{"formula": "zinc-blende indium monophosphide", "case": "Au atom occupying an In lattice site (AuIn), overall spin moment 3 μB when the defect charge is +1, 2 μB when it is 0", "xc": "HISS", "remark": "the spin is unsure; this method missed its lab check", "transition level above valence band (+1/0) [eV]": 0.12, "transition level below conduction band (+1/0) [eV]": 1.61, "experiment": "InP (F-43m): defect level below the conduction band = 0.55 eV (for Au, donor, isolated substitutional, DLTS), defect level below the conduction band = 0.55 eV (for Au, donor, substitutional, DLTS)"}
{"formula": "HfO2", "sg": "Pca21", "case": "vacancy of Hf, net spin 0 μB at charge 0 and 1 μB at charge -1", "xc": "r²SCAN", "remark": "the same atoms are lower as another defect; this method missed its lab check", "transition level above valence band (0/-1) [eV]": 0.70, "transition level below conduction band (0/-1) [eV]": 4.24}
{"formula": "cuprite (red copper oxide)", "case": "Be atom occupying a Cu lattice site (BeCu)", "xc": "r2SCAN with HSE06 band edges", "remark": "spin-orbit coupling matters here, and is left out; the carriers probably lie mostly on the host's atoms; this method missed its lab check", "transition level above valence band (+1/-1) [eV]": 1.71, "transition level below conduction band (+1/-1) [eV]": 0.32}
{"formula": "monoclinic gallium sesquioxide", "case": "Mg atom occupying a Ga lattice site (MgGa), gallium site having 6 oxygen neighbours, mean distance 2.00 Å, excess of spin-up over spin-down worth 1 μB at charge 0 and 0 μB at charge -1", "xc": "r²SCAN", "remark": "this level is far from its measurements; this method missed its lab check", "transition level above valence band (0/-1) [eV]": 0.23, "transition level below conduction band (0/-1) [eV]": 2.79, "experiment": "Ga2O3 (β, C2/m): defect level above the valence band = 1.05 eV (for Mg, acceptor, peak specific to Mg doping, approximate, PICTS)"}
{"formula": "2H-tungsten(IV) selenide", "case": "Ni atom occupying a W lattice site (NiW)", "xc": "HSE", "remark": "less sure for a partly filled d or f shell; a charge may not be stable; this method missed its lab check", "transition level above valence band (+1/0) [eV]": 0.06, "transition level below conduction band (+1/0) [eV]": 1.46, "transition level above valence band (-1/-2) [eV]": 1.29, "transition level below conduction band (-1/-2) [eV]": 0.22}
{"formula": "ordered Hf0.5Zr0.5O2", "sg": "Cmmm", "case": "Ti atom occupying a Zr lattice site (TiZr)", "xc": "r2SCAN with HSE06 band edges", "remark": "less sure for a partly filled d or f shell; the host's gap may be too narrow; this method missed its lab check", "transition level above valence band (0/-1) [eV]": 3.85, "transition level below conduction band (0/-1) [eV]": 1.44}
{"formula": "Sn-site Se in free-standing 1T-SnSe2 single layer", "xc": "HSE", "remark": "the defect holds the carrier little better than the perfect sheet does; an unsure charge correction; a charge is only barely stable; such values missed their lab check", "transition level above valence band (+2/0) [eV]": 0.03, "transition level below conduction band (+2/0) [eV]": 1.49, "transition level relative to the vacuum level (+2/0) [eV]": -6.55}
{"formula": "cubic boron nitride", "case": "interstitial Cu atom (Cu_i)", "xc": "DD-RSH-CAM", "remark": "a lower state may be missing; less sure for a partly filled d or f shell; this method missed its lab check", "transition level above valence band (+2/+1) [eV]": 1.26, "transition level below conduction band (+2/+1) [eV]": 5.28}
{"formula": "In3AlAs4", "sg": "P-43m", "case": "C on As's site, an ordered alloy", "xc": "DD-RSH-CAM + a hydrogenic model with r2SCAN's band mass", "remark": "spin-orbit coupling matters here, and is left out; this method missed its lab check", "transition level above valence band (0/-1) [eV]": 0.04, "transition level below conduction band (0/-1) [eV]": 1.11}
{"formula": "alpha-quartz SiO2", "sg": "P3221", "case": "Se on O's site", "xc": "r2SCAN with HSE06 band edges", "remark": "a charge may not be stable; an unsure finite-size correction; the carriers may be the host's own; the host's gap may be too narrow", "transition level above valence band (+2/+1) [eV]": 0.03, "transition level below conduction band (+2/+1) [eV]": 7.76}
{"formula": "tetragonal lead(II) titanate", "sg": "P4mm", "case": "P atom occupying a Ti lattice site (PTi)", "xc": "r2SCAN with HSE06 band edges + a polaron self-interaction correction", "remark": "a charge may not be stable; the host's gap is unsure; this method missed its lab check", "transition level above valence band (+1/0) [eV]": 2.77, "transition level below conduction band (+1/0) [eV]": 0.29, "transition level above valence band (0/-1) [eV]": 2.78, "transition level below conduction band (0/-1) [eV]": 0.27}
{"formula": "4H-carborundum", "case": "interstitial Pt atom (Pt_i), most stable configuration of each charge state", "xc": "DD-r2SCAN", "remark": "not checked against measurements", "transition level above valence band (+1/0) [eV]": 1.25, "pressure coefficient of the transition level's height above the valence band (+1/0) [meV/GPa]": 4, "pressure coefficient of the transition level's depth below the conduction band (+1/0) [meV/GPa]": -1}